Calculated properties

DFT (r2SCAN) predicts that Ni₂Au (No. 147) has a cell volume per atom of 12.9 Å^3/atom.
r2SCAN+U predicts that K₄Fe₃GaO₈ (No. 9) has a cell volume per atom of 15.2 Å^3/atom.